{"formula": "am-InGaZnO4", "case": "Zn atom (bonded to 4 O; 3.88 Å from the defect) (the higher in coupling of 2 such) at an O vacancy holding one H (charge -1; as H on metal; the missing O was bonded to 1 In and 3 Ga; nearest metals Ga at 2.0 Å, Ga at 2.2 Å, Ga at 2.5 Å, In at 2.5 Å and In at 2.9 Å)", "xc": "r2SCAN meta-GGA", "remark": "such values missed their lab check; a learned potential made the glass; metals trap two of the electrons, and in HSE06 such forms are almost never as stable as charge +1", "quadrupole coupling C_Q of ⁶⁷Zn [MHz]": 48.7, "field-gradient asymmetry η": 0.15}